Calculated properties

PBEsol gives K2ScRuO6 [Fm-3m, No. 225] (remark: without LO-TO splitting) a highest optical phonon frequency at Γ of 800 1/cm.
PBEsol gives NiIn4 [Pm-3m] (remark: without LO-TO splitting) a highest optical phonon frequency at Γ of 283 1/cm.
r2SCAN+D3(BJ)-ATM predicts that wurtzite BeO [P63mc, No. 186] (remark: without LO-TO splitting) has a highest optical phonon frequency at Γ of 902 1/cm. Measurements on it find a highest zone-centre phonon of 1097 cm⁻¹ (bromellite, Raman).
HSE06 predicts that Cs2Sn2Cl5I [Amm2, No. 38] ((001) biaxial strain, ε = +2%) (remark: without LO-TO splitting) has a highest optical phonon frequency at Γ of 267 1/cm.
r2SCAN gives Sc2PbSnO6 [R3, No. 146] ((0001) biaxial strain, ε = +2%) (remark: without LO-TO splitting) a highest optical phonon frequency at Γ of 639 1/cm.
GFN1-xTB (tight binding) predicts that SnGe6Si [I-4, No. 82] ((001) biaxial strain, ε = +2%) (remark: without LO-TO splitting) has a highest optical phonon frequency at Γ of 294 1/cm.
SevenNet-0 (machine-learned potential) gives AgICl6 [Fm-3m, No. 225] (remark: without LO-TO splitting) a highest optical phonon frequency at Γ of 261 1/cm.
r2SCAN gives CdZn2STe2 [I-4m2, No. 119] (uniaxial ε_[001] = +3%, ε⊥ = 0) (remark: without LO-TO splitting) a highest optical phonon frequency at Γ of 251 1/cm.
PBEsol gives MgZnSe2 [R3m] (remark: without LO-TO splitting) a highest optical phonon frequency at Γ of 294 1/cm.
HSE06 predicts that BaGa2Ge2 [I4/mmm, No. 139] (remark: without LO-TO splitting) has a highest optical phonon frequency at Γ of 192 1/cm.
LDA gives HfZr3CN3 [Pm-3m] (remark: without LO-TO splitting) a highest optical phonon frequency at Γ of 567 1/cm.
rigid-ion Morse (force field) gives BaCu2O2 [I41/amd, No. 141] (+1.5% shear, axes [100] and [001]) (remark: doubtful: it relaxed to a cell whose proportions differ from the given one's by over 8%; without LO-TO splitting) a highest optical phonon frequency at Γ of 671 1/cm.